Calculated properties

clean NiSi(010) surface (indexed in Pnma with b as the shortest axis), C atom (in C2H3O; bonded to O and C, and to Si and Ni of the surface) of reacted acetic acid (split into C2H3O (on Ni and Si) and OH (on Si)), coverage 0.89 per nm²; r2SCAN+rVV10 (remark: the thin slab distorts; the surface is metastable, as it has a lower form; other products may be lower); bond length C-O 1.37 Å; bond length C-C 1.50 Å; bond length C-Si (to the surface) 1.86 Å; bond length C-Ni (to the surface) 2.21 Å; height above the adsorbate-free surface's top heavy atom 1.4 Å